Calculated properties

Ni4Zn (R-3m) by MACE-MPA-0 (machine-learned potential) → volume 11.4 Å³ per atom
PtNiAl3 (P3m1) by PBE → bulk modulus 140 GPa
cubic PbTiO3 (Pm-3m) by PBE → computed band gap 1.66 eV
Ge2SbGaS5 (P3m1) by rev-vdW-DF2 (remark: doubtful: the gap is so narrow that the bands may be inverted) → electron effective mass 0.27 electron masses